DFT results

Compound  Symmetry  System  Theory  D(E) averaged from about 0.2 eV below to about 0.2 eV above EF [states/eV per atom]
TaSiC₂  P3m1  with the lattice vectors of VSiC₂  DFT-PBE  0.258